First-principles data

According to r2SCAN, sigma-5 (210)[001] symmetric tilt grain boundary in fcc Cu with Hf impurity (0.86 nm² per solute atom) (remark: not checked against measurements) has a ΔE_seg,FS from substitutional bulk Cu, minimum-energy site on either fracture surface, negative if bound of -0.36 eV.